Computed values

Compound & Space group & Method & DOS within ~0.4 eV of E$_{F}$ [states/eV per atom] \\
\hline
Al$_{6}$NP$_{3}$Sb$_{2}$ & P3m1, No. 156 & PBE+D3(BJ) & 0.088 \\